We ran vdW-DF-cx on the (010) face of monoclinic Ag4Al3 [Cm] (thickness t = 5.9 Å) and found that its work function is 4.03 eV. When trigonal IrCo4Ni3 [P3m1] is calculated with r²SCAN, the elastic constant C13 is 120.6 GPa, the elastic constant C33 is 401.6 GPa, the elastic constant C44 is 81.60 GPa, the largest spin moment on one atom is 1.967 μB, the Poisson's ratio (Hill average) is 0.297 and the longitudinal speed of sound in a polycrystal is 5.770 km/s.